DFT results

Crystal	System	Method	Remark	Parent-crystal ΔE vs. bulk monoclinic (P21/c) [meV per cation]
a free-standing (110) film of 6 cation layers cut from tetragonal (P42/nmc) Hf0.5Zr0.5O2	indexed on a 3.6 × 3.6 × 5.2 Å cell, Hf and Zr in alternate planes, with 2 × (O replaced by NH) on each face per 26 Å² cell	r2SCAN on r2SCAN+rVV10 geometries	not checked against measurements	114.1
a free-standing (100) film of 10 cation layers cut from tetragonal (P42/nmc) ZrO2	indexed on a 3.6 × 3.6 × 5.2 Å cell, bare	r2SCAN+rVV10	not checked against measurements	60.9
freestanding (010)-oriented HfO2 thin film 4 cation layers thick, cut from the ferroelectric orthorhombic Pca2_1 phase	polar c axis, bare surfaces	LDA on r2SCAN+rVV10 geometries	not checked against measurements	48.6